formula & symmetry & method & result \\
\hline
Sr$_3$Ti$_2$O$_7$ (001) on WSe$_2$ (0001) & - & r2SCAN+rVV10 & work of separation 0.417 J/m²; shortest distance across 3.29 Å; interface dipole -0.419 eV \\
Sc on top of AlAs (001) & - & DFT (r2SCAN) & interface energy -1.82 J/m² \\
NiSi$_2$ (111) on Ru$_5$Si$_3$ (010) & - & r2SCAN+rVV10 & work of separation 3.64 J/m²; shortest distance across 2.33 Å; contact potential -0.152 eV \\
Ca$_3$GeO (121) on RuSi (110) & - & r2SCAN+rVV10 & work of separation 2.10 J/m²; shortest distance across 2.54 Å; interface dipole -3.08 eV \\
Mn2Fe3Ga3 & Pmmm & DFT (r2SCAN) & bulk modulus 114 GPa \\
AgGaTe$_2$ (101) on Si (110) & - & r2SCAN+rVV10 & work of separation 1.32 J/m²; shortest distance across 2.40 Å; interface dipole -0.313 eV \\
In$_{0.5}$Ga$_{0.5}$As$_{0.8125}$P$_{0.1875}$/In$_{0.5}$Al$_{0.25}$Ga$_{0.25}$As$_{0.3125}$P$_{0.6875}$ interface, coherently strained to (001)-oriented InP & - & HSE06 + spin-orbit coupling & electron barrier from the first layer into the second 0.451 eV; hole barrier from the first layer into the second 0.246 eV; computed first layer's gap 0.789 eV; computed second layer's gap 1.49 eV \\
Sn (101) on Ni$_3$Sn$_4$ (20$\bar{1}$), lattice match 2 & - & r2SCAN+rVV10 & work of separation 1.82 J/m²; shortest distance across 2.51 Å; contact potential -0.334 eV \\